Formula, Symmetry, System, Method, Remark, Result
MoS4W, No. 59, "isolated sheet, 1L nanosheet", MACE-MPA-0+D3(BJ) (machine-learned potential), -, cleaving energy 0.52 J/m²
GeO4Si, No. 31, -, HSE06@PBE, -, theoretical smallest valence-to-conduction band gap at the same k-point 4.854 eV
GeO8SiSn2, No. 10, -, r2SCAN, -, heat of formation -2.01 eV atom⁻¹
HfTaTe4, No. 10, "iodine atom occupying a tellurium lattice site (ITe) (next to 2 Hf and 1 Ta), 1/16 substitution", LDA, "doubtful: the cells may differ in a second way, such as a distortion that only some of them made, so their differences needn't come from the stated change", "near-Fermi-level density of states (DOS, window half-width ≈ 0.4 eV) 0.450 states/eV per atom"
HfN2W, No. 187, "neutral native nitrogen interstitial (N(i)), 36-site supercell, all Δμ = 0 relative to the elemental phases", PBE, -, E_form 3.07 eV
HfS2Se2Sn, No. 6, -, SevenNet-0+D3(BJ) (machine-learned potential), -, Hill shear modulus 18.47 GPa; Hill Young's modulus EH 47.57 GPa; Poisson's ratio from the Hill-averaged bulk and shear moduli 0.288
Sn3Si2C4Ge, P1, -, PBEsol, doubtful: it includes the strain energy of another functional's geometry, heat of formation 0.47 eV atom⁻¹
BeCTeTi, No. 160, "(11-20) slab, film 6.7 angstroms in thickness", PBEsol, "doubtful: the cells may differ in a second way, such as a distortion that only some of them made, so their differences needn't come from the stated change", ionization energy 4.90 eV
1T-hafnium disulphide, -, "isolated sheet, 5 ML", PBE+D3(BJ), -, ionization energy 6.24 eV
HgMg2SeTe3Zn, No. 39, -, PBE, -, volume per atom 31.9 Å^3/atom
Hf2SSe2Te, No. 6, "isolated sheet, 2 ML", LDA, doubtful, "near-Fermi-level density of states (DOS, window half-width ≈ 0.2 eV) 0.116 states/eV per atom"
clausthalite (lead(II) selenide), -, -, MACE-MPA-0 (machine-learned potential), -, highest Γ-point phonon frequency of the simulation cell 79.80 1/cm
lanthanum yttriate (LaYO3), No. 156, "(11-20) slab, film 3.8 angstroms in thickness", HSE06@PBE, -, theoretical smallest valence-to-conduction band gap at the same k-point 4.580 eV
Cd2Te3Zn, No. 156, "gallium atom occupying a zinc lattice site (GaZn), 1/4 substitution", PBE, "doubtful: the moment doesn't fit the electron count, so bands are partly filled on this k-mesh", M_tot per cell 0.666 μB; largest on-site spin moment 0.137 μB
AlGaN2, No. 160, -, HSE06@PBE, -, theoretical largest energy gap near the Fermi level 4.049 eV; theoretical E_LUMO − E_HOMO 4.049 eV
LaIrGe3, I4mm, "(100) surface, 11.2 Å film", PBE+rVV10L, -, work function φ 4.04 eV
hafnium triselenide (HfSe3), -, isolated sheet, PBE, -, theoretical energy gap 0.39 eV
B3PN2, -, sheet, GFN1-xTB (tight binding), -, average in-plane Young's modulus of the sheet 198.7 N/m
B2 nickel monoaluminide, -, "(110) slab, film 18.2 angstroms in thickness", PW91, doubtful: it includes the strain energy of another functional's geometry, E_surf 1.48 J/m²
C3NbTaV, No. 156, "hafnium atom occupying a vanadium lattice site (Hf(V)), 1/4 substitution", optB88-vdW, -, "near-Fermi-level density of states (DOS, window half-width ≈ 0.4 eV) 0.394 states/eV per atom"
L10 AuCu, -, "(110) slab, film 8.0 angstroms in thickness", PBE, -, "near-Fermi-level density of states (DOS, window half-width ≈ 0.2 eV) 0.256 states/eV per atom"
gallium germanium telluride (GaGeTe), -, isolated sheet, PBE, -, ionization energy 5.02 eV
CeCuP2Zn, No. 156, "hafnium atom occupying a cerium lattice site (HfCe), x_Hf = 25%", PBE, "doubtful: the moment doesn't fit the electron count, so bands are partly filled on this k-mesh", theoretical E_LUMO − E_HOMO 0.000 eV
GeS, -, sheet, SCAN, -, ionization energy 5.29 eV